Formula  Space group  Method  Result  observed
yttrium oxide bromide  P4/nmm, #129  r2SCAN+D4  density 4.99 g/cm^3; ΔE vs. competing phases -98 meV/atom  -
AsLa$_5$Pb$_3$  P6$_3$/mcm, #193  r2SCAN meta-GGA  density 7.68 g/cm^3; ΔE vs. competing phases 16 meV/atom; energy of cohesion 4.49 eV/atom; D(E$_F$) 0.15 per eV per atom  -
H$_4$Na$_3$Rh  Cmcm, #63  r2SCAN meta-GGA  density 2.75 g/cm^3; ΔE vs. competing phases 7 meV/atom; energy of cohesion 2.59 eV/atom  -
CrVCl4  C2/c  r2SCAN+U  density 2.92 g/cm^3  -
LaLiP$_2$Sn  P2$_1$/m, #11  r2SCAN meta-GGA  density 4.19 g/cm^3; ΔE vs. competing phases 47 meV/atom; energy of cohesion 4.04 eV/atom  -
ZrCoGa  P-62m  r2SCAN meta-GGA  density 7.86 g/cm^3; energy of cohesion 4.94 eV/atom; D(E$_F$) 0.597 per eV per atom  -
magnesium monoxide  I4$_1$md, #109  r2SCAN+U  density 3.48 g/cm^3  MgO (periclase, Fm-3m): density = 3.6 g/cm³ (298 K)
C$_2$O$_5$Tl$_2$  C2, #5  r2SCAN meta-GGA  density 5.41 g/cm^3; ΔE vs. competing phases 58 meV/atom; energy of cohesion 4.95 eV/atom  -
Li2Mn3Te4  I-42m  HSE06 hybrid DFT  density 4.24 g/cm^3  -
Na$_2$NiO$_2$  I4/mmm, #139  r2SCAN+rVV10  density 3.33 g/cm^3; ΔE vs. competing phases 62 meV/atom; energy of cohesion 3.92 eV/atom  -
CsCl-type stannous telluride  -  HSEsol  density 7.55 g/cm^3; ΔE vs. competing phases 262 meV/atom  SnTe (cubic, Fm-3m): density = 6.5 g/cm³ (298 K)
Ir$_2$KP$_2$  I4/mmm, #139  r2SCAN meta-GGA  density 7.99 g/cm^3; ΔE vs. competing phases -86 meV/atom; D(E$_F$) 0.22 per eV per atom  -
AgCr$_2$S$_4$  R3m, #160  r2SCAN+rVV10  density 4.55 g/cm^3; ΔE vs. competing phases 61 meV/atom; energy of cohesion 4.02 eV/atom; D(E$_F$) 0.43 per eV per atom  -
CoN$_2$Ta  P6$_3$/mmc, #194  r2SCAN meta-GGA  density 11.14 g/cm^3; energy of cohesion 6.16 eV/atom; D(E$_F$) 0.207 per eV per atom  -
LaBO3  Pnma  DFT (PBE)  density 5.19 g/cm^3; ΔE vs. competing phases -74 meV/atom; energy of cohesion 7.06 eV/atom  LaBO3 (high-temperature monoclinic, P21/m): density = 5.12 g/cm³ (X-ray density)
Ta3ReS6  P63/mcm  r2SCAN meta-GGA  density 8.89 g/cm^3; ΔE vs. competing phases 57 meV/atom; energy of cohesion 5.97 eV/atom; D(E$_F$) 0.23 per eV per atom  -
LiCaNi₄  F4̄3m  r2SCAN meta-GGA  density 5.76 g/cm^3; ΔE vs. competing phases 5 meV/atom; energy of cohesion 3.79 eV/atom; D(E$_F$) 0.56 per eV per atom  -
BaCu(SeO3)2  C2/c  r2SCAN meta-GGA  density 4.54 g/cm^3; ΔE vs. competing phases -13 meV/atom; energy of cohesion 4.24 eV/atom  -
SmAl2Sn2  P-3m1  r2SCAN meta-GGA  density 5.69 g/cm^3; ΔE vs. competing phases 125 meV/atom; D(E$_F$) 0.31 per eV per atom  -
F$_6$Li$_3$Ni  C2/m, #12  r2SCAN+U  density 3.45 g/cm^3; ΔE vs. competing phases 35 meV/atom  -
PtW  P4/mmm, #123  DFT (PBE)  density 20.19 g/cm^3; ΔE vs. competing phases 87 meV/atom; energy of cohesion 7.14 eV/atom; D(E$_F$) 0.73 per eV per atom  -
Cr$_2$F$_7$Tl  Imma, #74  r2SCAN+U  density 5.01 g/cm^3; ΔE vs. competing phases 52 meV/atom  -
Na$_4$O$_7$P$_2$  Cm, #8  r2SCAN meta-GGA  density 2.61 g/cm^3; ΔE vs. competing phases 71 meV/atom; energy of cohesion 4.73 eV/atom  Na4O7P2 (P212121): density = 2.534 g/cm³ (298 K)
BeIr  Pm$\bar{3}$m, #221  DFT (PBE)  density 15.23 g/cm^3; energy of cohesion 6.09 eV/atom; D(E$_F$) 0.60 per eV per atom  -